Formula; Symmetry; Theory; E_form [eV/atom]
Na3CeSb2Te6; C2/m; r2SCAN+rVV10; -0.87
Ba8Mn3N8; C2/m; r2SCAN meta-GGA; -0.76
HfZr6Rh2; C2/m; r2SCAN meta-GGA; -0.37
Tl3Cu2F7; I4/mmm; r2SCAN meta-GGA; -1.89
Tl3ErBr6; C2; r2SCAN+rVV10; -1.39
La2RuCu; P21/m; r2SCAN meta-GGA; -0.24
Ta5Mo4; P-3m1; r2SCAN meta-GGA; -0.18
RbLuTe4; P4/nbm; r2SCAN+rVV10; -1.03
Pt3As2; C2/c; r2SCAN meta-GGA; -0.32
La4Ni3Pb4; R3; r2SCAN meta-GGA; -0.39
PrNiP; P63/mmc; r2SCAN meta-GGA; -1.23
SrMn3(AsO4)3; Imma; r2SCAN+U; -2.00
Ba2ScNpO6; Fm-3m; r2SCAN+U; -3.49
Ag3Ga2Sn2; P-1; r2SCAN meta-GGA; 0.12
MgHgP2O7; P-1; r2SCAN meta-GGA; -2.24
BaCaZr2O6; Cmmm; r2SCAN meta-GGA; -3.52
C9H7I2Mo; P-1; r2SCAN+rVV10; -0.01
ErCo2B2; I4/mmm; r2SCAN meta-GGA; -0.56
Re2Te3Se; P-1; r2SCAN+rVV10; -0.21
In2P2O7; P21/c; r2SCAN meta-GGA; -2.13
Zr2Rh3Sn2; R3m; r2SCAN meta-GGA; -0.87
C8H10Cd2N4O10S; P-1; r2SCAN+rVV10; -0.75
RbGeSbS4; P21/c; r2SCAN+rVV10; -0.71
MgH4C4O6; I222; r2SCAN meta-GGA; -1.15